{"formula": "Ti3RuCN3", "sg": "R3m", "xc": "PBEsol", "heat of formation [eV atom⁻¹]": -1.20}
{"formula": "AgZnInS3", "sg": "Cm", "case": "on the lattice of AgCdInS3", "xc": "PBEsol", "remark": "without LO-TO splitting", "highest phonon wavenumber at q = 0 (without LO–TO splitting) [cm-1]": 308}